Simulation summary

r²SCAN with half a core hole run on amorphous InGaZnO4, O atom (neighbours Zn at 2.02 Å (which has 4 O), In at 2.11 Å (5 O), In at 2.12 Å (5 O), In at 2.27 Å (5 O); 2.54 Å from the defect) at an O vacancy (charge +2; the missing O was bonded to 3 In; nearest metals In at 2.1 Å, In at 2.2 Å, In at 2.2 Å, Zn at 3.0 Å and In at 3.2 Å), broadening of 1 eV, energy axis shifted so the ZnO peak matches experiment (remark: such values missed their lab check; a learned potential made the glass) finished: X-ray absorption onset E_onset at the O K edge (0.25 Mb criterion) = 531.16 eV, centroid energy of the O K-edge absorption spectrum between 528 and 548 eV = 538.40 eV, energy position of peak 1 of 3 in the O K-edge X-ray absorption near-edge structure = 533.5 eV, energy of the 2nd of 3 maxima in the oxygen K-edge X-ray absorption spectrum = 536.8 eV, O K-edge absorption peak energy (3rd of 3 peaks) = 542.3 eV